- IrCu6Zn10 (space group P-31m): r2SCAN interband ε2 (3 eV) 13, interband ε2 (5 eV) 6.0
- Rb3U4O12 (space group R-3m): r²SCAN+U mean Bader charge (Rb) 0.84 e, mean Bader charge (U) 2.91 e, mean Bader charge (O) -1.18 e
- MnAg2I4 (space group No. 111): r²SCAN+U+rVV10 net moment 0.00 μB/atom
- NiLi3OF3 (space group No. 123): r²SCAN+U electrons per atom (filled shells, Ni 3d) 8.2, band centre from the valence band top (filled shells, Ni 3d) -2.95 eV, electrons per atom (filled shells, O 2p) 5.3, band centre from the valence band top (filled shells, O 2p) -2.81 eV, electrons per atom (filled shells, F 2p) 5.8, band centre from the valence band top (filled shells, F 2p) -5.10 eV
- Sn2AgGeTe4 (space group No. 10): r²SCAN+rVV10 permittivity at 633 nm (ε1) -4.6, permittivity at 633 nm (ε2) 29
- BeSiAsP (space group No. 9): r2SCAN electrons per atom (filled shells, Si 3p) 2.4, electrons per atom (filled shells, As 4s) 1.4, band centre from the valence band top (filled shells, As 4s) -11.08 eV, electrons per atom (filled shells, As 4p) 3.6, band centre from the valence band top (filled shells, As 4p) -3.10 eV, electrons per atom (filled shells, P 3p) 3.7
- InY2 (space group No. 189): r2SCAN electrons per atom (filled shells, Y 4d) 1.9, band centre from the Fermi level (filled shells, Y 4d) -1.28 eV, electrons per atom (filled shells, In 5s) 1.2, band centre from the Fermi level (filled shells, In 5s) -5.62 eV, electrons per atom (filled shells, In 5p) 2.6, band centre from the Fermi level (filled shells, In 5p) -1.51 eV
- GeSe (germanium selenide) (space group No. 44): r²SCAN+SOC valence spin splitting 100 meV, conduction spin splitting 0.00 meV, conduction spin splitting coefficient α 0.08 eV Å
- CrFeNi (space group I4mm): r2SCAN unscreened plasma energy of free electrons 2.13 eV, least unscreened plasma energy over polarisations 1.83 eV, lowest plasmon 13.08 eV, plasmonic quality −ε1/ε2 at 633 nm 0.02, sunlight absorbed by an opaque piece 39 %, daylight through a 10 nm film 15 %
- InPaV2O8 (space group I-4): r2SCAN mean Bader charge (In) 2.06 e, mean Bader charge (Pa) 3.04 e, mean Bader charge (V) 2.15 e, mean Bader charge (O) -1.18 e
- AgIn3As2Te2 (space group P-4m2): r²SCAN+rVV10 permittivity at 633 nm (ε1) 14, permittivity at 633 nm (ε2) 5.3
- InFeAg2O4 (space group No. 164): r²SCAN+U electrons per atom (filled shells, Ag 4d) 9.7, band centre from the valence band top (filled shells, Ag 4d) -3.03 eV, electrons per atom (filled shells, Fe 3d) 5.6, band centre from the valence band top (filled shells, Fe 3d) -6.40 eV, electrons per atom (filled shells, In 5s) 0.5, band centre from the valence band top (filled shells, In 5s) -5.73 eV
- GdBa4SbO8 (space group No. 65): r2SCAN field gradient Vzz (Gd) -12.1 ×10²¹ V/m², field gradient's asymmetry (Gd) 0.33, quadrupole coupling size (Gd) 372 MHz, highest NQR line (Gd) 189 MHz, field gradient Vzz (Sb) 1.40 ×10²¹ V/m², field gradient's asymmetry (Sb) 0.67
- Ta2CeBa2N6 (space group No. 139): r²SCAN shifted to the HSE06 gap refractive index at long wavelengths 2.89, electronic permittivity 8.33, refractive index at 589 nm 3.58, birefringence at long wavelengths 0.132, birefringence at 589 nm 0.472, onset of direct absorption at 1 per μm 1.92 eV
- RbTlPaCl6 (space group P-31c): r²SCAN+rVV10 nearest neighbours (Pa–Cl) 2.65 Å, nearest neighbours (Tl–Cl) 3.18 Å, nearest neighbours (Rb–Cl) 3.28 Å
- Fr2BiCuBr6 (space group Fm-3m): HSE06 theoretical least direct gap 2.81 eV, theoretical band gap with spin-orbit coupling 1.34 eV, theoretical least direct gap with spin-orbit coupling 1.91 eV
- SnTlNaBr6 (space group No. 163): r²SCAN+rVV10 shifted to the HSE06 gap refractive index at long wavelengths 1.98, electronic permittivity 3.92, refractive index at 589 nm 2.14, birefringence at long wavelengths 0.006, birefringence at 589 nm 0.013, onset of direct absorption at 1 per μm 2.40 eV
- O2Mn2F9 (space group No. 15): HSE06 theoretical band gap 2.55 eV
- Lu4Ba3O9 (space group No. 146): r²SCAN shifted to the HSE06 gap refractive index at 589 nm (across c) 1.99, refractive index at 589 nm (along c) 2.02
- LiEu2IrO6 (space group P21/c): r2SCAN net moment 1.00 μB/atom
- SnIn2PdSr (space group No. 107): r2SCAN states at the Fermi level 0.35 per eV per atom
- SnAu6La2 (space group No. 164): r2SCAN width of hyperbolic range 0.00 eV, mean interband ε2 from 800 to 2500 nm 50
- TiAlEu2O6 (space group No. 14): r2SCAN site moments (Eu) 6.36 μB
- CaCo5Si3 (space group Cmcm): r2SCAN plasma frequency 2.88 eV, rms Fermi velocity 3.21 ×10⁵ m/s, resistivity times mean free path 20.4 ×10⁻¹⁶ Ω m², lowest plasma frequency 2.33 eV, highest plasma frequency 3.68 eV, resistivity times mean free path along best axis 12.7 ×10⁻¹⁶ Ω m²
- V2MnFe (space group P4/mmm): r2SCAN electrons per atom (filled shells, V 3d) 3.9, band centre from the Fermi level (filled shells, V 3d) -2.15 eV, electrons per atom (filled shells, Mn 3d) 5.8, band centre from the Fermi level (filled shells, Mn 3d) -2.69 eV, electrons per atom (filled shells, Fe 3d) 6.7, band centre from the Fermi level (filled shells, Fe 3d) -3.19 eV
- rock-salt HfC (space group Fm-3m): r2SCAN unscreened plasma energy of free electrons 3.68 eV, lowest plasmon 16.40 eV, sunlight absorbed by an opaque piece 52 %, daylight through a 10 nm film 33 %, mean interband ε2 from 800 to 2500 nm 24
- Ag3GeS4 (space group No. 121): r2SCAN mean Bader basin volume (Ag) 21.5 Å³, mean Bader basin volume (Ge) 13.2 Å³, mean Bader basin volume (S) 25.3 Å³
- Zn2HfSi (space group No. 123): r2SCAN plasma frequency 6.23 eV, rms Fermi velocity 8.98 ×10⁵ m/s, resistivity times mean free path 12.5 ×10⁻¹⁶ Ω m², lowest plasma frequency 5.56 eV, highest plasma frequency 6.54 eV, resistivity times mean free path along best axis 11.4 ×10⁻¹⁶ Ω m²
- Cu8Mg3Sc (space group No. 160): r2SCAN wavelength (dip in reflectance) 460 nm, reflectance (dip in reflectance) 57 %
- LiSr2PuSe4 (space group P2/m): r²SCAN+rVV10 theoretical least direct gap 0.81 eV, theoretical band gap with spin-orbit coupling 0.65 eV
- MoSnO4 (space group No. 109): r2SCAN electrons per atom (filled shells, O 2p) 5.0, band centre from the Fermi level (filled shells, O 2p) -5.00 eV
- C6H13O3P (space group No. 11): r²SCAN+rVV10 energy of formation -0.55 eV/atom